r2SCAN+rVV10 predicts that a surface Ir atom (bonded to 9 Ir, and to Si of the adsorbate; 0.1 Å above the adsorbate-free surface's top heavy atom; one of 3 alike) beside reacted SiCl2 (split into ClSi (on Ir) and Cl (on Ir)) on bare Ir(111) (coverage 0.98 per nm²) (remark: other products may be lower) has a shortest Ir-Ir bond distance of 2.64 Å, a max. Ir-Ir bond distance of 2.86 Å and an Ir–Si bond length to the adsorbate of 2.32 Å.